DFT results

Ba2HFCl2 (P-4m2), on the lattice of Sr2HFCl2; SevenNet-l3i5+D3(BJ) (machine-learned potential) (remark: without LO-TO splitting); highest Γ-point phonon frequency 1049 cm⁻¹
TiCuCoAl (F-43m), on the lattice of TiIrCoAl; DFT (PBEsol) (remark: without LO-TO splitting); highest Γ-point phonon frequency 296 cm⁻¹
Ba2MgF6 (P-3m1); SevenNet-0+D3(BJ) (machine-learned potential) (remark: without LO-TO splitting); highest Γ-point phonon frequency 429 cm⁻¹
Y2Se3 (C2/m), -1.5% biaxial strain in the (001) plane; HSE06 hybrid DFT (remark: without LO-TO splitting); highest Γ-point phonon frequency 232 cm⁻¹
CuAl2-type iron digermanide, at 3 GPa; r2SCAN meta-GGA (remark: without LO-TO splitting); highest Γ-point phonon frequency 329 cm⁻¹
V3Se (Pm-3n), on the lattice of Nb3Se; PET-OMat-S (machine-learned potential) (remark: without LO-TO splitting); highest Γ-point phonon frequency 129 cm⁻¹
CuAl3As2Se2 (P-4m2); PET-OMat-S (machine-learned potential) (remark: without LO-TO splitting); highest Γ-point phonon frequency 386 cm⁻¹
LiInTe2 (lithium indium telluride) (R-3m); DFT (PBEsol) (remark: without LO-TO splitting); highest Γ-point phonon frequency 235 cm⁻¹